At the r2SCAN+U level, LiFeF4 (space group No. 14) shows a modulus of rigidity (G) of 37 GPa and a Young's modulus E of 93 GPa.
According to r²SCAN, Pd8Te (space group I4/mmm) has a modulus of rigidity (G) of 30 GPa and a Young's modulus E of 84 GPa.